Simulation summary

Crystal  Symmetry  Functional  Elastic constant C33 [GPa]  Elastic constant C44 [GPa]  Poisson's ratio (Hill average)  Longitudinal speed of sound in a polycrystal [km/s]  Transverse speed of sound in a polycrystal [km/s]  Elastic Debye temperature [K]
K2PtBr4  P4/mmm  DFT-PBEsol  19.81  5.96  0.263  2.252  1.276  131.5
ThCr2Si2-type ScCo₂Si₂  -  DFT-PBEsol  303.1  100.8  0.261  7.410  4.213  589.1